Simulation summary

RbLiCdO$_2$ (P3m1) was studied in DFT (PBEsol) (remark: doubtful), where its static ε$_r$ equals 11.4.
Within DFT (PBEsol), Ba$_2$Ta$_2$O$_7$ (Cmcm) (at 20 GPa) is found to have a static ε$_r$ of 24.3.
CuBOSe (Cc) was studied in DFT (PBEsol) (remark: doubtful), where its static ε$_r$ equals 16.1.
ordered BaTe$_{0.75}$Se$_{0.25}$ (Pm-3m) was studied in r2SCAN meta-GGA, where its static ε$_r$ equals 14.0.
Within DFT (PBEsol), ordered In$_{0.4}$Al$_{0.6}$Sb (Imm2) (remark: doubtful) is found to have a static ε$_r$ of 15.6.
GaAsO$_4$ (C222$_1$) was studied in r2SCAN meta-GGA, where its static ε$_r$ equals 5.3.
CaTl$_2$I$_4$ (C2/m) was studied in DFT (PBEsol) (remark: doubtful: the cell's symmetry or starting geometry may have kept it from a lower structure), where its static ε$_r$ equals 12.0.
Within r2SCAN meta-GGA, SrAgO$_2$ (C2/m) (-1.2% uniaxial strain along [001]) (remark: doubtful) is found to have a static ε$_r$ of 17.6.
Within r2SCAN meta-GGA, Sr2Cu2MgO2Se2 (I4/mmm) is found to have a static ε$_r$ of 15.0.
Within DFT (PBEsol), K3Na3SbAs2H3 (R3) (remark: doubtful) is found to have a static ε$_r$ of 13.8.
Ba2ZrPdO6 (Fm-3m) was studied in DFT (PBEsol) (remark: doubtful), where its static ε$_r$ equals 23.6.
Within DFT (PBEsol), LaAgO3 (Ama2) is found to have a static ε$_r$ of 14.8.
Within r2SCAN meta-GGA, ordered BeZn$_2$STe$_{0.5}$Se$_{1.5}$ (C2) is found to have a static ε$_r$ of 9.3.
ordered Mg$_{0.2}$Zn$_{0.8}$S$_{0.6}$Te$_{0.4}$ (Imm2) was studied in DFT (PBEsol) (remark: doubtful), where its static ε$_r$ equals 9.9.
KNa2ZnH5 (Immm) (-1.5% biaxial strain in the (001) plane) was studied in r2SCAN meta-GGA, where its static ε$_r$ equals 13.3.
Within r2SCAN meta-GGA, AgAuI$_2$ (P6$_3$/mmc) is found to have a static ε$_r$ of 7.4.
KBiO$_2$ (C2/c) (+3% biaxial strain in the (010) plane) was studied in DFT (PBEsol), where its static ε$_r$ equals 16.8.
Ca$_2$NI (P6$_3$/mmc) (+3% biaxial strain in the (10-10) plane, other dimensions held) was studied in r²SCAN+D3(BJ)-ATM, where its static ε$_r$ equals 15.3.
Li$_2$TiN$_2$ (P-3m1) (+2.4% uniaxial strain along [1-100], other dimensions held) was studied in DFT (PBEsol) (remark: doubtful: two programs disagree under PBEsol), where its static ε$_r$ equals 303.6.
FrNa2AsO4 (I-42m) was studied in DFT (PBEsol), where its static ε$_r$ equals 7.4.
In the lab, LaGaO3 (perovskite, Pnma) shows a static permittivity of 25 (298 K). LaGaO$_3$ (P6$_3$/mmc) was studied in r²SCAN+D3(BJ), where its static ε$_r$ equals 46.8.
KNa$_4$CuO$_2$Se (P4/mmm) was studied in DFT (PBEsol), where its static ε$_r$ equals 8.2.
Within DFT (PBEsol), LiTl4F5 (I4/m) is found to have a static ε$_r$ of 24.4.
ScGaZnO$_4$ (R3m) (+0.75% biaxial strain in the (0001) plane) was studied in DFT (PBEsol), where its static ε$_r$ equals 16.5.